PET-MAD-S 1.6 (machine-learned potential) run on monoclinic lanthanum aluminum gallium germanide La6Al3Ga2Ge [No. 5] (remark: doubtful: the cell and its end members may not have kept one structure) finished: ΔE_mix vs. Amm2 La2AlGa and Amm2 La2AlGe = 1.351 meV/atom